Simulation summary

At the DFT-r2SCAN level, monoclinic Sr2LaTaO6 [C2/m] shows a harmonic average of the effective mass of holes over crystal directions of 3.151 m_0 and a highest Γ-point phonon frequency of the simulation cell of 778.7 cm-1.

According to revTPSS, cubic LiCdIrH6 [F-43m] has a harmonic average of the effective mass of holes over crystal directions of 0.791 m_0.

According to DFT-r2SCAN, monoclinic SrGe4O9 [C2] (remark: doubtful) has a harmonic average of the effective mass of holes over crystal directions of 3.442 m_0.

At the DFT-r2SCAN level, cubic Rb3BiSe4 [I-43m] shows a harmonic average of the effective mass of holes over crystal directions of 1.704 m_0.

At the TASK level, rhombohedral NaSrSCl [R3m] (remark: doubtful) shows a harmonic average of the effective mass of holes over crystal directions of 2.008 m_0.

At the DFT-PBEsol level, Ba2PI [P-3m1] (remark: doubtful) shows a harmonic average of the effective mass of holes over crystal directions of 1.737 m_0.

According to DFT-r2SCAN, Pb2WO5 [C2/c] (remark: doubtful) has a harmonic average of the effective mass of holes over crystal directions of 0.778 m_0.

According to r2SCAN+D3(BJ), tetragonal Ca2GeSiN4 [I-4] has a harmonic average of the effective mass of holes over crystal directions of 1.053 m_0.

According to DFT-r2SCAN, cubic MgZnY4O8 [F-43m] has a harmonic average of the effective mass of holes over crystal directions of 1.270 m_0, a highest Γ-point phonon frequency of the simulation cell of 556.2 cm-1 and a mixing enthalpy with respect to Fd-3m ZnY2O4 and Fd-3m MgY2O4 of -0.803 meV per atom.

According to HSEsol, monoclinic Fr2Rb2CuAg3Te4 [Cm] has a harmonic average of the effective mass of holes over crystal directions of 0.208 m_0 and a mixing enthalpy with respect to P-3m1 FrRbAg2Te2 and P-3m1 FrRbCu2Te2 of 8.202 meV per atom.

According to r2SCAN+D4, CaMgAsN3 [P21] has a harmonic average of the effective mass of holes over crystal directions of 2.041 m_0.

According to AM05, Na2HfBr2I4 [C2/m] (remark: doubtful) has a harmonic average of the effective mass of holes over crystal directions of 1.935 m_0.

According to DFT-r2SCAN, monoclinic HgSbOSe [C2] has a harmonic average of the effective mass of holes over crystal directions of 0.734 m_0.

At the r2SCAN+D3(BJ) level, monoclinic ScBiSe2Cl2 [Cm] shows a harmonic average of the effective mass of holes over crystal directions of 3.117 m_0, a highest Γ-point phonon frequency of the simulation cell of 302.0 cm-1 and a mixing enthalpy with respect to P63mc BiSeCl and P63mc ScSeCl of -25.16 meV per atom.

At the DFT-r2SCAN level, triclinic KSnS3 [P-1] shows a harmonic average of the effective mass of holes over crystal directions of 1.724 m_0.

At the DFT-PBEsol level, Zn4Se3Te [Cm] shows a harmonic average of the effective mass of holes over crystal directions of 0.238 m_0, an isotropic shear modulus μ (Hill approximation) of 26.53 GPa, a VRH Young's modulus of 69.34 GPa, a highest Γ-point phonon frequency of the simulation cell of 215.4 cm-1, a Poisson's ratio (Hill) of 0.307 and a vL (polycrystal) of 4.169 km/s.

According to DFT-HSE06, monoclinic LiGaSTe [Cc] (remark: doubtful) has a harmonic average of the effective mass of holes over crystal directions of 0.550 m_0.

According to DFT (LDA), tetragonal Ca2ZnWO6 [I4/m] has a harmonic average of the effective mass of holes over crystal directions of 0.702 m_0.

At the DFT-PBEsol level, tetragonal MoSnS4 [I-4] (remark: doubtful: the gap is so narrow that the bands may be inverted) shows a harmonic average of the effective mass of holes over crystal directions of 0.293 m_0.

According to optB86b-vdW, triclinic H4MgCdO4 [P1] (remark: doubtful) has a harmonic average of the effective mass of holes over crystal directions of 1.244 m_0.

At the DFT-r2SCAN level, monoclinic CaMgIn4O8 [Pm] (remark: doubtful: two programs disagree under PBEsol) shows a harmonic average of the effective mass of holes over crystal directions of 2.507 m_0.

At the DFT-r2SCAN level, monoclinic Li2YInSeS3 [Pm] shows a harmonic average of the effective mass of holes over crystal directions of 0.516 m_0.

At the DFT-PBEsol level, orthorhombic ScGeNO2 [Imma] shows a harmonic average of the effective mass of holes over crystal directions of 0.677 m_0.

At the DFT-PBEsol level, tetragonal HfTiN2O [I4mm] (remark: doubtful) shows a harmonic average of the effective mass of holes over crystal directions of 0.531 m_0.

According to DFT-PBEsol, trigonal In3Al3PAs5 [P3m1] has a harmonic average of the effective mass of holes over crystal directions of 0.156 m_0, an isotropic shear modulus μ (Hill approximation) of 32.22 GPa, a VRH Young's modulus of 82.98 GPa, a single-crystal elastic constant C11 of 111.5 GPa and a single-crystal elastic constant C12 of 46.89 GPa.

According to DFT-r2SCAN, tetragonal Cs2SnCl4IBr [I4mm] has a harmonic average of the effective mass of holes over crystal directions of 1.206 m_0, a highest Γ-point phonon frequency of the simulation cell of 283.4 cm-1 and a mixing enthalpy with respect to I4/mmm Cs2SnCl4Br2 and I4/mmm Cs2SnCl4I2 of 3.173 meV per atom.

According to DFT-r2SCAN, monoclinic PbSi4O9 [C2] (remark: doubtful) has a harmonic average of the effective mass of holes over crystal directions of 2.541 m_0.

At the r2SCAN+D3(BJ) level, triclinic C2FNO [P-1] (remark: doubtful) shows a harmonic average of the effective mass of holes over crystal directions of 7.024 m_0.

At the TASK level, monoclinic GaAlSb2 [P2/m] shows a harmonic average of the effective mass of holes over crystal directions of 0.177 m_0.

According to r2SCAN+SOC, NaLiHg2I6 [Cm] has a harmonic average of the effective mass of holes over crystal directions of 0.546 m_0.

According to OFR2, rhombohedral ZrSn2S3Se3 [R3] has a harmonic average of the effective mass of holes over crystal directions of 0.470 m_0.

According to DFT-r2SCAN, triclinic Bi2Sb4O8Te [P-1] (remark: doubtful: two programs disagree under PBEsol) has a harmonic average of the effective mass of holes over crystal directions of 0.865 m_0.